Calculated properties

Calculations on an ultrathin sheet of CdSnSeTe (under an in-plane biaxial strain of +2%) with r2SCAN yield an energy difference ΔE with respect to the unstrained lattice of 4.834 meV per atom and an average in-plane stress σ2D (+ tensile, − compressive) of 1.004 N/m. With GAM, we obtain for tetragonal ordered InAs0.875Sb0.125 in P-4m2, No. 115 ((001) plane strained biaxially by +3.6%, remaining dimensions unchanged) an energy difference ΔE with respect to the unstrained lattice of 19.82 meV per atom and a direction-averaged in-plane stress σip (positive for tension) of 2.615 GPa. Calculations on monoclinic Ba6Sr5CaMg4 in C2/m, No. 12 (+1% (010) biaxial strain) with MACE-MPA-0 (machine-learned potential) yield an energy difference ΔE with respect to the unstrained lattice of 0.638 meV per atom and a direction-averaged in-plane stress σip (positive for tension) of 0.212 GPa. Calculations on tetragonal Zr4N2O5 in I4cm, No. 108 ((110) plane strained biaxially by +2%, remaining dimensions unchanged) with r2SCAN yield an energy difference ΔE with respect to the unstrained lattice of 14.89 meV per atom and a direction-averaged in-plane stress σip (positive for tension) of 9.495 GPa. Calculations on tetragonal Cr3Rh4 in I4/mmm, No. 139 (+1.5% (001) biaxial strain) with r2SCAN (remark: doubtful) yield an energy difference ΔE with respect to the unstrained lattice of 7.539 meV per atom. With SevenNet-l3i5 (machine-learned potential), we obtain for tetragonal CaMnSb2 in P4/nmm, No. 129 (-1.5% (001) biaxial strain) an energy difference ΔE with respect to the unstrained lattice of 2.695 meV per atom and a direction-averaged in-plane stress σip (positive for tension) of -1.170 GPa. Calculations on monoclinic CoPtNi6Si8 in Pm, No. 6 (-3% (001) biaxial strain) with r2SCAN (remark: doubtful) yield an energy difference ΔE with respect to the unstrained lattice of 18.34 meV per atom. With r2SCAN, we obtain for rhombohedral In7NAs6 in R3m, No. 160 (+1.6% (0001) biaxial strain) an energy difference ΔE with respect to the unstrained lattice of 4.797 meV per atom and a direction-averaged in-plane stress σip (positive for tension) of 1.850 GPa.